Calculated properties

compound, space group, case, functional, remark, result
Pd2GeSi, Pmn21, -, LDA, -, N(E) within ~0.2 eV of EF 0.287 states/eV per atom
orthorhombic VAsF, Cmmm, -, LDA+U, not the ground state, N(E) within ~0.2 eV of EF 0.360 states/eV per atom; spin polarization P close to the Fermi level -9.06 %; maximum atom-resolved spin moment 2.334 μB
SiSn, R3m, -0.75% uniaxial strain along [11-20], revPBE+D3(BJ), -, N(E) within ~0.2 eV of EF 0.109 states/eV per atom
orthorhombic Fe7Co, Pmmm, -, GGA-PBEsol, doubtful, N(E) within ~0.2 eV of EF 1.260 states/eV per atom; spin polarization P close to the Fermi level -1.13 %; maximum atom-resolved spin moment 1.880 μB
InSe, Fm-3m, on the lattice of InTe, r²SCAN, -, N(E) within ~0.2 eV of EF 0.591 states/eV per atom; average vF 7.013 10⁵ m/s
cubic lutetium monosulfide, F-43m, -, RPBE, -, N(E) within ~0.2 eV of EF 0.510 states/eV per atom; average vF 5.856 10⁵ m/s; energy relative to the rock-salt phase 309.5 meV atom⁻¹
hexagonal ScAuGe, P63mc, (11-20)-plane biaxial strain: +2%, r²SCAN, "doubtful: the average over energy may be far from the value at the Fermi level itself, and can even change the other way", N(E) within ~0.2 eV of EF 0.344 states/eV per atom
tetragonal Sr2NbTiO6, P4/mmm, "under uniaxial strain of +2% in the [001] direction, other dimensions fixed", GGA-PBEsol, -, N(E) within ~0.2 eV of EF 0.194 states/eV per atom; elastic strain energy 5.320 meV atom⁻¹; uniaxial stress σ (positive in tension) 6.462 GPa
hexagonal ordered Hf0.5Zr0.5, P-6m2, (0001)-plane biaxial strain: +3%, r²SCAN, -, N(E) within ~0.2 eV of EF 0.737 states/eV per atom; elastic strain energy 24.50 meV atom⁻¹; half-trace of the in-plane stress tensor (compression negative) 5.523 GPa
rhombohedral CdSnPSb, R3m, -, LAK, -, N(E) within ~0.2 eV of EF 0.341 states/eV per atom
orthorhombic BaNiSTe, Pmm2, P = 1 GPa, GGA-PBEsol, "doubtful: the average over energy may be far from the value at the Fermi level itself, and can even change the other way", N(E) within ~0.2 eV of EF 0.584 states/eV per atom
tetragonal ThP2, P4/nmm, -, r2SCAN+SOC, -, N(E) within ~0.2 eV of EF 0.400 states/eV per atom